First-principles data

Task: estimate the HSE06 result for Ni replacing In (Ni_In) in bixbyite In₂O₃ (charge 0, spin 1/2, on the In site with 6 O at a mean 2.18 Å, about Ci symmetry, nucleus: Ni with 6 O at 1.96 to 2.18 Å, part of the defect and with the most spin) (remark: transition-metal guests' couplings missed their lab check; much of the isotropic part may be the PAW potential's error; the orbital term is left out, and may be large).
Answer: ⁶¹Ni principal hyperfine coupling constant of smallest magnitude -91.5 MHz, ⁶¹Ni A-tensor principal value (middle by magnitude) 93.3 MHz, largest-magnitude principal value of the ⁶¹Ni hyperfine tensor 114 MHz and ⁶¹Ni core-polarisation contact hyperfine term 102 MHz